Computed values

At the hybrid DFT (HSE06) level, Hf on Al's site next to La on Al's site in alpha-Al2O3 in R-3c (charge 0, spin 1/2, about C3 symmetry, nucleus: Al with 6 O at 1.84 to 2.01 Å, 3.57 Å from the atom with the most spin, mean of 3 alike) shows a quadrupole coupling constant C<sub>Q</sub>(²⁷Al) of -3.94 MHz, a η of 0.68 and a Voronoi spin population of the atom of 0.001 electrons.
According to r2SCAN on HSE06 geometries, Ni<sub>Al</sub> in wurtzite AlN (charge -2, spin 1/2, about Cs symmetry, nucleus: Al with 4 N at 1.82 to 1.91 Å, 3.17 Å from the atom with the most spin) has a quadrupole coupling constant C<sub>Q</sub>(²⁷Al) of -5.81 MHz and a Voronoi spin population of the atom of 0.001 electrons.
At the DD-PBE0 on HSE06 geometries level, the Na<sub>i</sub>–Al<sub>Si</sub> pair in alpha-quartz SiO<sub>2</sub> in P3<sub>2</sub>21, trigonal (charge +1, spin 1/2, about C1 symmetry, nucleus: Al with 4 O at 1.68 to 1.81 Å, part of the defect, 1.81 Å from the atom with the most spin) (remark: HSE06, which gave the structure, may spread the hole too far) shows a quadrupole coupling constant C<sub>Q</sub>(²⁷Al) of 14.0 MHz and a Voronoi spin population of the atom of -0.013 electrons.
At the hybrid DFT (HSE06) level, the Sc<sub>Mg</sub>–Al<sub>Mg</sub> pair in MgO in Fm-3m, cubic (charge +1, spin 1/2, about C2v symmetry, nucleus: Al with 6 O at 1.93 to 1.99 Å, part of the defect, 3.02 Å from the atom with the most spin) shows a quadrupole coupling constant C<sub>Q</sub>(²⁷Al) of 2.39 MHz, a η of 0.30, a Voronoi spin population of the atom of 0.010 electrons, a spin-up minus spin-down s occupation in the atom's PAW sphere of 0.007 electrons and an integrated d spin density inside the atomic PAW sphere of 0.001 electrons.
At the hybrid DFT (HSE06) level, the La<sub>Zr</sub>–Al<sub>Zr</sub> pair in monoclinic ZrO<sub>2</sub> (charge -1, spin 1/2, about C1 symmetry, nucleus: Al with 6 O at 1.86 to 2.16 Å, part of the defect, 1.88 Å from the atom with the most spin) (remark: this charge is never the stable one) shows a quadrupole coupling constant C<sub>Q</sub>(²⁷Al) of -3.85 MHz, a η of 0.35, a Voronoi spin population of the atom of -0.004 electrons, a spin-up minus spin-down s occupation in the atom's PAW sphere of -0.001 electrons, a p-orbital spin population in the atom's PAW sphere of -0.002 electrons and an integrated d spin density inside the atomic PAW sphere of -0.001 electrons.